First-principles data

[harmonic transition-state theory on RPBE//rev-vdW-DF2] reaction Al(CH3)3* → Al(CH3)2* + CH3* on Al/Ni-terminated NiAl(110) precovered with 7.5 CH3 per nm², 0.94 nm² cell (remark: the barrier may be too high, as the path starts above the reactants' lowest state; the saddle has no imaginary mode on a rigid slab; may be too fast, as any rise to the separated fragments isn't counted): log10 γ (reaction probability per gas-phase collision with the surface, no blocking by the layer, 300 °C) = -28.5
[r2SCAN+rVV10] pristine rhodium (111) substrate, Mo atom (bonded to 6 F, and to Rh of the surface) of intact adsorbed MoF6, coverage 1.01 per nm²: smallest bond length d(Mo–F) = 1.85 Å, maximum bond distance r_max(Mo–F) = 2.10 Å, molybdenum–rhodium bond distance to the surface = 2.28 Å, Δz above the uppermost heavy atom of the adsorbate-free surface = 2.3 Å
[ωB97M-V/SMD//B3LYP-D4] aqueous-phase H3O⁺-promoted hydrolysis of the P–O linkage in PH(O)(OCH2CH3)-OCH2CH3, 3 further explicit waters, etchant at 1 mol/L, associative path (remark: this method missed its lab check; probably too high, as the hydronium must stay beside the bond): electronic energy change on forming the reactant complex from the isolated reactants = -46.3 kJ/mol, relative electronic energy of TS1 (P–O bond forming, separated reactants = 0) = 51.3 kJ/mol, electronic energy of intermediate 1 (adduct) referenced to the infinitely separated reactants = 27.8 kJ/mol, electronic energy of the second transition state (hydrogen transfer) with respect to the isolated reactants = 37.0 kJ/mol, INT2 (adduct) electronic energy relative to infinitely separated reactants = 26.6 kJ/mol, electronic energy of the third transition state (P–O bond breaking with hydrogen transfer) with respect to the isolated reactants = 31.5 kJ/mol
[DD-RSH-CAM + a hydrogenic model with r2SCAN's band mass] rhombohedral molybdenum(IV) sulfide, Y substitutional on Mo (remark: the carriers may be the host's own; this method missed its lab check): (0/−) acceptor level above the valence band = 0.08 eV, (0/−) acceptor level below the conduction band = 1.30 eV